Within transition-state theory on r2SCAN+rVV10, the reaction [C4H9S]* + Ru(acac)2(CO)2 → [C4H9S]Ru(acac)2(CO)* + CO (Ru(acac)2(CO)2 = bis(acetylacetonato)dicarbonylruthenium) at a full inhibitor layer of butanethiol (bound by BuSH → C4H9S* + ½ H2; 5.6 per nm²), less one molecule per cell, on bare TiN(100) (1.78 nm² cell, gas at 10 Pa) (remark: not checked against measurements; a higher saddle may lie on the way; a structure isn't fully relaxed; from a constrained structure, not a true saddle; its electronic state is in doubt; the products lie above the transition state; the reference layer relaxed to a lower form; with estimated vibrations) is found to have an Arrhenius activation energy at 250 °C, relative to the adsorbed state of 3.06 eV, a log10 of the first-order pre-exponential factor for reaction of the adsorbed species in s⁻¹ at 250 °C of 9.7 and a log10 of the rate constant from the adsorbed state in s⁻¹ at 250 °C of -19.8.

The reaction O-H* + MoO2(acac)2 → O-MoO2(acac)* + Hacac (MoO2(acac)2 = bis(acetylacetonato)dioxomolybdenum) at a full inhibitor layer of acetic acid (bound by AcOH + OH* → C2H3O2* + H2O; 5.4 per nm²) on a-Al2O3 with an OH site density of 7.2 sites/nm² (1.11 nm² slab cell, gas phase at 10 Pa) was studied in transition-state theory on r2SCAN+rVV10 (remark: not checked against measurements; crowded by its periodic images; one patch of a glass that a learned potential made; the inhibitors move aside, over an unknown barrier; the reference layer relaxed to a lower form; the slab has a lower form; with estimated vibrations), where its Arrhenius activation energy at 250 °C, relative to the adsorbed state equals 2.71 eV, its log10 of the first-order pre-exponential factor for reaction of the adsorbed species in s⁻¹ at 250 °C equals 10.1 and its log10 of the rate constant from the adsorbed state in s⁻¹ at 250 °C equals -15.9.

The reaction Mo(CO)6 → Mo(CO)5* + CO on Si(100)-(2×1) with one Si–NH2 and one Si–H per dimer and all Si–NH2 sites along the same edge of the row (1.18 nm² slab cell, gas phase at 10 Pa) was studied in transition-state theory on rev-vdW-DF2//r2SCAN+rVV10 (remark: this method missed its lab check on sticking probabilities), where its Arrhenius activation energy at 250 °C, relative to the adsorbed state equals 1.29 eV, its log10 of the rate constant from the adsorbed state in s⁻¹ at 250 °C equals 0.5, its log10 of the reverse rate constant in s⁻¹ at 250 °C equals 5.6 and its lg of the reactive collision probability at the surface at 250 °C equals -13.6.

The reaction [C8H17O3P]H* + Hf(NMe2)4 → [C8H17O3P]Hf(NMe2)3* + HNMe2 (Hf(NMe2)4 = tetrakis(dimethylamido)hafnium) at a full inhibitor layer of octylphosphonic acid (bound by OctPO3H2 + NH2* → PC8H18O3* + NH3; 4.3 per nm²), less one molecule per cell, on amorphous Si3N4 film surface with NH2 and NH site densities of 4.3 and 4.3 nm⁻², respectively (1.16 nm² slab cell, gas phase at 10 Pa) was studied in transition-state theory on ωB97M-V//r2SCAN+rVV10 (remark: not checked against measurements; from a constrained structure, not a true saddle; its edge-sharing tetrahedra may be unusually reactive; one patch of a glass that a learned potential made; the reference layer relaxed to a lower form; the slab has a lower form; with estimated vibrations), where its Arrhenius activation energy at 250 °C, relative to the adsorbed state equals 0.97 eV, its log10 of the rate constant from the adsorbed state in s⁻¹ at 250 °C equals -0.8, its log10 of the reverse rate constant in s⁻¹ at 250 °C equals 1.7 and its lg of the reactive collision probability at the surface at 250 °C equals -13.6.

Within transition-state theory on r2SCAN+rVV10, the reaction Ir(acac)3 → C15H20IrO6* + H* (by C-H scission; Ir(acac)3 = tris(acetylacetonato)iridium) on clean ruthenium (0001) surface (1.57 nm² slab cell, gas phase at 10 Pa) (remark: this method missed its lab check on sticking probabilities; crowded by its periodic images; the adsorbed molecule has a nearly broken bond) is found to have an Arrhenius activation energy at 250 °C, relative to the adsorbed state of 1.19 eV, a log10 of the first-order pre-exponential factor for reaction of the adsorbed species in s⁻¹ at 250 °C of 13.2 and a log10 of the rate constant from the adsorbed state in s⁻¹ at 250 °C of 1.8.

Within transition-state theory on optB88-vdW//r2SCAN+rVV10, the reaction C5H9O2* + H2O → tBuCOOH + OH* at a full inhibitor layer of pivalic acid (bound by tBuCOOH + OH* → C5H9O2* + H2O; 3.3 per nm²) on a-HfO2 with an OH site density of 6.7 sites/nm² (1.19 nm² slab cell, gas phase at 10 Pa) (remark: r2SCAN+rVV10 missed its lab check on layers' densities and losses; a higher saddle may lie on the way; includes a rearrangement of the surface; one patch of a glass that a learned potential made) is found to have an Arrhenius activation energy at 250 °C, relative to the adsorbed state of 0.95 eV and a log10 of the rate constant from the adsorbed state in s⁻¹ at 250 °C of 3.4.

The reaction MoF6 → MoF6* (between the inhibitors) at a full inhibitor layer of trimethoxy(propyl)silane (bound by Si(nPr)(OMe)3 → SiC5H13O2* + CH2O* + ½ H2; 2.0 per nm²) on clean molybdenum (110) surface (1.54 nm² slab cell, gas phase at 10 Pa) was studied in transition-state theory on optB88-vdW//r2SCAN+rVV10 (remark: not checked against measurements; from a constrained structure, not a true saddle; the adsorbed precursor is ionized, so this holds only at about one per cell; the top may be a constrained point on the way into the layer; with estimated vibrations), where its Arrhenius activation energy at 400 °C, relative to the adsorbed state equals 0.36 eV and its log10 of the rate constant from the adsorbed state in s⁻¹ at 400 °C equals 9.5.

The reaction [C2H6N]* + AlMe3 → Me* + [C2H6N]AlMe2 (AlMe3 = trimethylaluminium) at a full inhibitor layer of bis(dimethylamino)dimethylsilane (bound by SiMe2(NMe2)2 → SiC4H12N* + C2H6N*; 1.3 per nm²) on clean tungsten (110) surface (1.48 nm² slab cell, gas phase at 10 Pa) was studied in transition-state theory on rev-vdW-DF2//r2SCAN+rVV10 (remark: not checked against measurements; from a constrained structure, not a true saddle; the top may be a constrained point on the way into the layer; with estimated vibrations), where its Arrhenius activation energy at 250 °C, relative to the adsorbed state equals 0.38 eV, its log10 of the rate constant from the adsorbed state in s⁻¹ at 250 °C equals 6.0 and its lg of the reactive collision probability at the surface at 250 °C equals -6.6.